First-principles data

When CoRhNiAg in Cmm2 is calculated with PET-OMat-S (machine-learned potential) (remark: without LO-TO splitting), the maximum zone-center phonon frequency (no LO-TO splitting) is 263 cm-1.

We ran DFT (r2SCAN) on SnSTe in F-43m and found that its volumetric mass density is 5.252 g/cm3, its average nearest-neighbor distance is 2.719 Å, its cell parameter a is 11.21 Å and its mean Sn-site bond distance (CN = 3) is 2.602 Å.

When Sc6Mn3AlGa2C3 in C2/m (-1.6% uniaxial strain along [100]) is calculated with MACE-MPA-0 (machine-learned potential), the V/N is 15.2 Å3/atom.

We ran DFT (r2SCAN) on Cu2Mo2O7 in P-1 and found that its K0 is 74 GPa.

We ran DFT (PBEsol) on ScMnRh2 in P4/mmm and found that its C12 is 109.8 GPa, its C13 is 129.2 GPa, its C33 is 265.6 GPa, its C44 is 90.07 GPa, its largest local spin magnetic moment μ_spin is 3.595 μ_B and its magnetocrystalline anisotropy energy (positive for an easy axis) is -0.071 meV per atom.

When K5PdAgO2 in P4/mmm (-1% uniaxial strain along [001]) is calculated with M06-2X (remark: doubtful), the calculated band-gap energy is 2.96 eV.

When MoAs2 in C2/m (+2% biaxial strain in the (010) plane, other dimensions held) is calculated with DFT (r2SCAN), the mean density of states in a window of roughly ±0.2 eV centred on EF is 0.350 states/eV per atom, the strain energy per atom is 15.18 meV per atom and the direction-averaged in-plane stress σip (positive for tension) is 6.901 GPa.

We ran hybrid DFT (HSE06) on MgCu8 in I4/mmm and found that its ΔEf is -0.02 eV/atom.

When Li4Zn3 in R-3m (started as C2/m) is calculated with rMS-RPBEl (remark: doubtful: it includes the strain energy of another functional's geometry), the total energy with respect to the I4/mmm structure is -54.77 meV per atom.

When NaSnTe2 in I4/mcm is calculated with SevenNet-l3i5 (machine-learned potential), the ΔEf is -0.47 eV/atom.

When BiNiO3 in Pm-3m is calculated with SevenNet-l3i5 (machine-learned potential), the θD^el is 409.5 K.

When WTiS4 in P-6m2 is calculated with TASK, the mean density of states in a window of roughly ±0.2 eV centred on EF is 0.270 states/eV per atom.

When LiMnSb in P4/nmm is calculated with DFT (LDA) (remark: not the ground state), the net magnetization is 1.19 Bohr magnetons per atom.

We ran DFT (PBEsol) on Na2BiFeO4 in P2/m (remark: doubtful) and found that its harmonic average of the effective mass of holes over crystal directions is 0.724 m0.

We ran DFT (LDA) on MgZn6S6Se in R3m (at 1.5 GPa) and found that its calculated band-gap energy is 1.69 eV.

We ran DFT (PBEsol) on Au4Zn2Al in I4/mmm (+2.4% biaxial strain in the (001) plane, other dimensions held) and found that its mean density of states in a window of roughly ±0.2 eV centred on EF is 0.300 states/eV per atom and its direction-averaged in-plane stress σip (positive for tension) is 5.706 GPa.